Computed values

| Compound | Space group | Case | Theory | Remark | Result |
|---|---|---|---|---|---|
| the Σ5 (310)[001] symmetric tilt grain boundary in bcc Mo | - | pulled along its normal at 0 K with the lateral lattice held, 52-site bicrystal 5.2 Å across at its narrowest with boundaries 13 Å apart, 450 eV cutoff | r2SCAN meta-GGA | - | mean lateral stress (at the highest normal stress, tension positive) 16.6 GPa; shear stress on the boundary plane (at the highest normal stress) 0.0 GPa |
| free-standing (112) slab of tetragonal (P42/nmc) HfO2 with 8 cation layers | - | indexed on a 3.6 × 3.6 × 5.2 Å cell, with 3 × (O replaced by NH) on each face per 36 Å² cell | r2SCAN+rVV10 | not checked against measurements | surface stress along the cell's 5.04 Å edge (positive if tensile) -3.67 N/m; surface stress perpendicular to the cell's 5.04 Å edge (positive if tensile) 8.58 N/m; magnitude of the shear surface stress along the cell's 5.04 Å edge 0.02 N/m |
| Si40C44H60 model of a-SiC:H at 42 at% H | - | reaction Si-Si + H2O → Si-OH + H-Si of one molecule with one Si-Si bond, at one 2.49 Å bond picked for a low product, with the attacked Si bonded to 1 H, 2 C and 1 Si, and the leaving Si to 3 C and 1 Si at angles of 98°, 107° and 135° to the bond | r2SCAN on r2SCAN+rVV10 geometries | barely checked against measurements; the glass is a bond-switching model; probably about 0.2 eV too low, to judge by coupled cluster on molecules | transition-state energy (relative to the free gas and the empty glass) 1.85 eV; activation barrier (from the molecule's lowest state beside the bond) 1.92 eV |
| Mo(NH)F(ad) → Mo(HF)N(ad) step on the Mo/N termination of β-Mo2N(001) | - | - | harmonic transition-state theory on optB88-vdW//rev-vdW-DF2 | the same calculation in rev-vdW-DF2 missed its lab check on barriers; the barrier may be far too high, as the path may not begin at the reactant's lowest pose | log10 of the forward rate constant in s⁻¹ (200 °C) -11.8; log10 of the forward rate constant in s⁻¹ (300 °C) -7.4; log10 of the forward rate constant in s⁻¹ (400 °C) -4.3; log10 of the backward rate constant in s⁻¹ (300 °C) 9.4 |
| gas-phase oxygen transfer Ru(PhEt) + N2O → RuO(PhEt) + N2 | - | PhEt: ethylbenzene | transition-state theory with Eckart tunneling on r2SCAN-D4//ωB97X-D3(BJ) (ωB97X-V for some structures) | the same calculation in ωB97M-V missed its lab check on rates; a lower saddle may exist; needs a change of spin, so may be far slower; overstated, as the saddle lies below the reactants | log10 of the rate constant in cm³ molecule⁻¹ s⁻¹ (100 °C, triplet path, high-pressure limit) -9.5; log10 of the rate constant in cm³ molecule⁻¹ s⁻¹ (200 °C, triplet path, high-pressure limit) -9.9; log10 of the rate constant in cm³ molecule⁻¹ s⁻¹ (300 °C, triplet path, high-pressure limit) -10.5; log10 of the rate constant in cm³ molecule⁻¹ s⁻¹ (400 °C, triplet path, high-pressure limit) -11.0 |
| vapor-phase conversion of ScBr3 and Si2H6 into ScHBr2 and SiH3SiH2Br by exchange of ligands | - | - | r2SCAN-D4//ωB97X-D3(BJ) | not checked against measurements | reaction enthalpy at 298 K 145.6 kJ/mol |
| amorphous Al2O3 with 7.2 OH per nm² | - | (2,4-dimethylpentadienyl)(ethylcyclopentadienyl)ruthenium adsorbed, 1.11 nm² cell | transition-state theory on optB88-vdW//r2SCAN+rVV10 | not checked against measurements; one patch of a glass that a learned potential made; the slab has a lower form | Arrhenius activation energy of molecular desorption (250 °C) 1.31 eV; log10 of the rate constant of molecular desorption in s⁻¹ (150 °C) 2.6; log10 of the rate constant of molecular desorption in s⁻¹ (250 °C) 5.6; log10 of the rate constant of molecular desorption in s⁻¹ (350 °C) 7.6; log10 of the rate constant of molecular desorption in s⁻¹ (450 °C) 9.1 |
| SiCl3CH3* → CH3* + SiCl3* on Si-terminated tetragonal MoSi2(112) | - | - | harmonic transition-state theory on RPBE//rev-vdW-DF2 | a lower path, on which other bonds change too, may exist; the reactant is unbound in this method, so this means little | log10 of the forward rate constant in s⁻¹ (200 °C) -8.5; log10 of the forward rate constant in s⁻¹ (300 °C) -5.0; log10 of the forward rate constant in s⁻¹ (400 °C) -2.4 |
| wurtzite ZnO | P63mc | Ag on Zn's site, charge +1, spin 1, about Cs symmetry, nucleus: Zn with 4 O at 1.95 to 2.02 Å, 3.42 Å from the atom with the most spin, mean of 3 alike | DD-PBE0 on HSE06 geometries | - | quadrupole coupling eQVzz/h of ⁶⁷Zn 12.0 MHz; net spin on the atom (in its Voronoi cell) 0.003 electrons |
| Al3Sc | Pm-3m | interstitial O, under 1 bar of O2, if no compound forms | RPBE on rescaled r2SCAN geometries | not checked against measurements; beyond the dilute limit, so only a formal value | log10 of the solubility in O atoms per host atom (100 °C) 28.9; log10 of the solubility in O atoms per host atom (400 °C) 14.0; log10 of the solubility in O atoms per host atom (800 °C) 7.2 |
| MeNH2 adsorbed on bare Ru(0001) | - | coverage 0.99 per nm², intact | vdW-DF2 | - | shortest bond from adsorbate N to surface Ru 2.31 Å |
| oxygen-deficient ferroelectric o-phase HfO2 (Pca2_1), uncompensated, O-site vacancy fraction 3.12% | - | (111) film at -2% biaxial strain, Hf32O62 cell, uniform polarization reversal through the tetragonal structure | DFT (PBEsol) | not checked against measurements | switching barrier 65.0 meV per formula unit; energy of the reversed state relative to the start, with the dopants left in place -1.2 meV per formula unit; spontaneous polarization (half the charge switched along c) 59.9 μC/cm² |